Simulation summary

| compound | symmetry | system | functional | remark | result |
|---|---|---|---|---|---|
| Au7Cu3 | C2 | - | GGA-PBE | - | shortest center-to-vertex distance in the Cu coordination polyhedron 2.689 angstrom; longest Cu–X distance (X = first-shell neighbor) 3.036 angstrom |
| Ag3CuNi2Sn2 | Pm | - | r2SCAN meta-GGA | - | shortest center-to-vertex distance in the Cu coordination polyhedron 2.670 angstrom; longest Cu–X distance (X = first-shell neighbor) 2.915 angstrom |
| tolbachite (CuCl2) | C2/m | - | rev-vdW-DF2 | - | shortest center-to-vertex distance in the Cu coordination polyhedron 2.288 angstrom; longest Cu–X distance (X = first-shell neighbor) 2.288 angstrom |
| CuAlI3Br | Cm | at 1 GPa | PBE+D3(BJ) | doubtful | shortest center-to-vertex distance in the Cu coordination polyhedron 2.665 angstrom |
| Cu3TaTe3Se | R3m | -2.4% biaxial strain in the (10-10) plane | GGA-PBEsol | doubtful | shortest center-to-vertex distance in the Cu coordination polyhedron 2.409 angstrom; out-of-plane strain normal to (10-10) 1.518 % |
| Cu2CdSnO4 | P-3m1 | - | PBE+D3(BJ) | doubtful | shortest center-to-vertex distance in the Cu coordination polyhedron 2.036 angstrom; longest Cu–X distance (X = first-shell neighbor) 2.036 angstrom |